{"formula": "YHf₂Zr", "sg": "Pmm2", "xc": "PET-MAD-S 1.6 (machine-learned potential)", "minimum optical phonon frequency ω_min at the Γ point (imaginary modes negative) [1/cm]": 74.84}
{"formula": "YGa₂", "sg": "P6/mmm", "case": "+3% [0001] uniaxial strain, lateral dimensions fixed", "xc": "MACE-MPA-0 (machine-learned potential)", "minimum optical phonon frequency ω_min at the Γ point (imaginary modes negative) [1/cm]": 27.06}
{"formula": "GeSiO4", "sg": "C2221", "xc": "DFT-PBEsol", "minimum optical phonon frequency ω_min at the Γ point (imaginary modes negative) [1/cm]": 58.99}
{"formula": "HfZrCN", "sg": "P3m1", "xc": "PET-OMat-S (machine-learned potential)", "minimum optical phonon frequency ω_min at the Γ point (imaginary modes negative) [1/cm]": 159.6}
{"formula": "Sn₂SeTe", "sg": "P4/mmm", "case": "constrained to the Ge₂SeTe lattice", "xc": "DFT-r2SCAN", "minimum optical phonon frequency ω_min at the Γ point (imaginary modes negative) [1/cm]": 33.40}
{"formula": "CdHg₂Zn₅Se₈", "sg": "Pm", "xc": "Stillinger-Weber (force field)", "minimum optical phonon frequency ω_min at the Γ point (imaginary modes negative) [1/cm]": 41.28}
{"formula": "Rb₂PbSnI₆", "sg": "P4/mmm", "xc": "DFT-PBE", "minimum optical phonon frequency ω_min at the Γ point (imaginary modes negative) [1/cm]": -35.24}
{"formula": "C₅SnN₈", "sg": "I4̄", "xc": "PET-OMat-S (machine-learned potential)", "minimum optical phonon frequency ω_min at the Γ point (imaginary modes negative) [1/cm]": 143.8}
{"formula": "HfTiS₄", "sg": "P2/m", "case": "[010], [001] shear strain component = +2.25%", "xc": "rev-vdW-DF2", "minimum optical phonon frequency ω_min at the Γ point (imaginary modes negative) [1/cm]": -85.52}
{"formula": "PdHgP4", "sg": "Pc", "xc": "PET-MAD-S 1.6 (machine-learned potential)", "minimum optical phonon frequency ω_min at the Γ point (imaginary modes negative) [1/cm]": 43.57}
{"formula": "Mn₆IrNiN₂", "sg": "Fm3̄m", "xc": "SevenNet-l3i5 (machine-learned potential)", "minimum optical phonon frequency ω_min at the Γ point (imaginary modes negative) [1/cm]": -61.11}
{"formula": "CuCNTe", "sg": "R3m", "xc": "DFT-PBEsol", "minimum optical phonon frequency ω_min at the Γ point (imaginary modes negative) [1/cm]": 114.3, "ε∞ (isotropic average)": 5.459, "directionally averaged long-wavelength refractive index": 2.337}